Computed values

crystal & symmetry & case & theory & remark & formation energy from the elements [eV/atom] \\
\hline
Fe3As & Pm-3m & - & PBEsol & - & 0.00 \\
Cu2SiSe3 & Cm & Cm ordered phase & rSCAN & doubtful: it includes the strain energy of another functional's geometry & -0.25 \\